zinc-blende GaAs in F-43m, Va_{Ga}-B_{Ga}, charge -1, spin 1, about Cs symmetry, nucleus: As with 4 Ga at 2.45 to 2.48 Å, 4.07 Å from the atom with the most spin, mean of 2 alike | hybrid DFT (HSE06) (remark: the isotropic part lacks core polarization; in a test radical the isotropic part was over 25% off the all-electron value) | principal ⁷⁵As hyperfine value (smallest in size) -0.48 MHz | principal ⁷⁵As hyperfine value (middle in size) -0.82 MHz | principal ⁷⁵As hyperfine value (largest in size) 23.7 MHz